Simulation summary

the study of doping limits (r2SCAN, against HSE06's band edges) gives chalcopyrite CuAlTe₂ a depth of the n-type pinning level below the bottom of the conduction band of 1.30 eV and a p-type Fermi-level pinning energy above the valence-band maximum of -0.30 eV.
r²SCAN predicts that BaNiIr₂ in R3m, no. 160 has a shear modulus of 37 GPa and an elastic modulus of 98 GPa.
r2SCAN+D4 gives Nb₃SeS₃ in P6₃/m, no. 176 a density of 5.29 g/cm3, an energy relative to the most stable decomposition products of 42 meV/atom and a Fermi-level density of states of 0.43 per eV per atom.
HSE gives TiNiP in Pnma, no. 62 a calculated energy gap of 0.00 eV.
r2SCAN+rVV10 predicts that BaGe7P12 in R-3 has a density of 3.32 g/cm3, an energy relative to the most stable decomposition products of 222 meV/atom and a cohesive energy Ec of 3.66 eV/atom.
r2SCAN+rVV10 gives GdAuTe₂ in P-42₁m, no. 113 a shear modulus of 24 GPa and an elastic modulus of 61 GPa.
r²SCAN predicts that LaCu₃Ga₄O₁₂ in Im-3, no. 204 has a calculated smallest direct gap of 1.63 eV.
HSE predicts that M-NdTaO₄ has an E_f of -3.33 eV/atom.